First-principles data

When a Si atom (bonded to 3 Si at 2.30 to 2.36 Å; 0.0 Å from the defect's centre; 0.9 Å into the Si from the interface) at a Si dangling bond (backed by three Si, a centre of the Pb family) (charge 0; spin moment 1 μB; 0.9 Å into the Si from the interface) in a stack of SiO2 on Si(001) under 1.5% biaxial tension is calculated with HSE06 (remark: one small model of the interface), the ground-state Si partial charge from intrinsic atomic orbitals is -0.08 e. We ran HSE06 on a Si atom (bonded to 3 Si at 2.31 to 2.33 Å; 0.0 Å from the defect's centre; 0.8 Å into the Si from the Si/SiO2 interface at the channel's upper face) at a Si dangling bond (backed by three Si, a centre of the Pb family) (charge 0; spin moment 1 μB; 0.8 Å into the Si from the Si/SiO2 interface at the channel's upper face) in a stack of HfO2 on Si(110) with an interfacial SiO2 layer (remark: one small model of the interface) and found that its ground-state Si partial charge from intrinsic atomic orbitals is -0.10 e. We ran HSE06 on a Si atom (bonded to 1 H at 1.46 Å and 3 C at 1.88 to 1.90 Å; 0.8 Å into the 4H-SiC from the interface at the Si face (0001) of 4H-SiC) in a stack of 4H-SiC with SiO2 films on its polar faces (remark: one small model of the interface) and found that its ground-state Si partial charge from intrinsic atomic orbitals is 0.90 e.